Simulation summary

Formula & Space group & Method & Result & expt. \\
\hline
brownmillerite Sr2In2O5 & Ima2 & r2SCAN meta-GGA & largest shear thickness coupling k2 7.7 %; largest clamped film e31f 1.11 C/m²; largest harvesting figure 8.6 GPa & - \\
SrGeOSe$_{2}$ & P2$_{1}$2$_{1}$2$_{1}$ & HSE06 hybrid DFT & electronic permittivity 4.48; refractive index 2.12; birefringence 0.172; reflectance below the gap 0.128; electronic polarisability 16.0 Å³ per formula unit & - \\
ordered Hf$_{0.5}$Zr$_{0.5}$O$_{2}$ & P$\bar{1}$ & r2SCAN meta-GGA & mean electronic permittivity 4.70; mean static permittivity 18.4; mean polar phonon 82 meV; mean phonon 46 meV & Hf0.5Zr0.5O2 (alloy, Pca21): static permittivity 33.66 (at 100 kHz, 12 nm ALD ferroelectric film between TiN electrodes, annealed at 500 °C, from butterfly-shaped voltage sweep, capacitance-voltage) \\
In$_{2}$SiTe$_{6}$ & C2/c & HSE06+SOC & undoped carriers of each sign (600 K) 1.7e+15 per cm³; undoped carriers of each sign (900 K) 1.7e+17 per cm³ & - \\